Calculated properties

crystal, case, method, remark, result
amorphous SiO₂ surface with an OH density of 4.1 nm⁻², "reaction [C4H7O2]* + HfCp(NMe2)3 → NMe2* + [C4H7O2]Hf(C5H5)(NMe2)2 (HfCp(NMe2)3 = (cyclopentadienyl)tris(dimethylamido)hafnium) at a full inhibitor layer of butanoic acid (bound by nPrCOOH + OH* → C4H7O2* + H2O; 3.4 per nm²), less one molecule per cell,, 10 Pa gas pressure, 1.45 nm² cell", transition-state theory on HSE06-D3(BJ)//r2SCAN+rVV10, not checked against measurements; a higher saddle may lie on the way; an unconfirmed saddle; one patch of a glass that a learned potential made; the by-product is still bonded; the separated products may be too high; the slab has a lower form; with estimated vibrations, "lg(r_net / s⁻¹) per site, competing pathways excluded, T = 150 °C -14.8; lg(r_net / s⁻¹) per site, competing pathways excluded, T = 250 °C -12.9; lg(r_net / s⁻¹) per site, competing pathways excluded, T = 350 °C -11.6"
amorphous HfO₂ surface with an OH density of 6.7 nm⁻², "reaction [C5H7O2]* + Ru(tmm)(CO)3 → [C5H7O2]Ru(tmm)(CO)2* + CO (Ru(tmm)(CO)3 = tricarbonyl(trimethylenemethane)ruthenium) at a full inhibitor layer of acetylacetone (enol) (bound by Hacac + OH* → C5H7O2* + H2O; 3.3 per nm²), less one molecule per cell,, 10 Pa gas pressure, 1.19 nm² cell", transition-state theory on optB88-vdW//r2SCAN+rVV10, not checked against measurements; an unconfirmed saddle; one patch of a glass that a learned potential made; with estimated vibrations, "lg(r_net / s⁻¹) per site, competing pathways excluded, T = 150 °C -18.0; lg(r_net / s⁻¹) per site, competing pathways excluded, T = 250 °C -14.7; lg(r_net / s⁻¹) per site, competing pathways excluded, T = 350 °C -12.4"
a-Si₃N₄ with 4.3 NH₂/nm² and 4.3 NH/nm², "reaction N-H* + HfI4 → N-HfI3* + HI at a full inhibitor layer of acetic acid (bound by AcOH + NH2* → C2H3O2* + NH3; 4.3 per nm²), 10 Pa gas pressure, 1.16 nm² cell", transition-state theory on optB88-vdW//r2SCAN+rVV10, not checked against measurements; its edge-sharing tetrahedra may be unusually reactive; one patch of a glass that a learned potential made; the slab has a lower form; with estimated vibrations, "lg(r_net / s⁻¹) per site, competing pathways excluded, T = 150 °C -7.1; lg(r_net / s⁻¹) per site, competing pathways excluded, T = 250 °C -5.4; lg(r_net / s⁻¹) per site, competing pathways excluded, T = 350 °C -4.9"
pristine W(110), "reaction Ru(C6H6)(chd) → C12H13Ru* + H* (by C-H scission; Ru(C6H6)(chd) = (benzene)(1,3-cyclohexadiene)ruthenium), 10 Pa gas pressure, 1.13 nm² cell", transition-state theory on rev-vdW-DF2//r2SCAN+rVV10, this method missed its lab check on sticking probabilities; crowded by its periodic images; the adsorbed molecule has a nearly broken bond, "lg(r_net / s⁻¹) per site, competing pathways excluded, T = 150 °C 1.2; lg(r_net / s⁻¹) per site, competing pathways excluded, T = 250 °C 3.4; lg(r_net / s⁻¹) per site, competing pathways excluded, T = 350 °C 4.1; lg(r_net / s⁻¹) per site, competing pathways excluded, T = 450 °C 4.1"
amorphous Al₂O₃ surface with an OH density of 7.2 nm⁻², "reaction Hf(NO3)4 → Hf(NO3)3* + NO3*, 10 Pa gas pressure, 1.11 nm² cell", transition-state theory on optB88-vdW//r2SCAN+rVV10, "r2SCAN+rVV10 missed its lab check on sticking probabilities; a lower path may exist; includes a surface proton's move; one patch of a glass that a learned potential made; other bonds change too; the product can fall back, so it assumes a further step that takes 1 s; the slab has a lower form; with estimated vibrations", "lg(r_net / s⁻¹) per site, competing pathways excluded, T = 150 °C -8.0; lg(r_net / s⁻¹) per site, competing pathways excluded, T = 250 °C -5.7; lg(r_net / s⁻¹) per site, competing pathways excluded, T = 350 °C -4.8; lg(r_net / s⁻¹) per site, competing pathways excluded, T = 450 °C -5.0"
bare Ru(0001), "reaction Hf(OtBu)4 → Hf(OtBu)3* + OtBu* (Hf(OtBu)4 = tetrakis(tert-butoxo)hafnium) at a full inhibitor layer of (dimethylamino)trimethylsilane (bound by SiMe3(NMe2) → SiC5H14N* + ½ H2; 1.9 per nm²), 1.57 nm² cell, gas at 10 Pa", transition-state theory on optB88-vdW//r2SCAN+rVV10, "not checked against measurements; from a constrained structure, not a true saddle; the final products' energy is unknown; the inhibitors move aside, over an unknown barrier; with estimated vibrations", "lg(r_net / s⁻¹) per site, competing pathways excluded, T = 150 °C -29.8; lg(r_net / s⁻¹) per site, competing pathways excluded, T = 250 °C -25.2; lg(r_net / s⁻¹) per site, competing pathways excluded, T = 350 °C -21.9"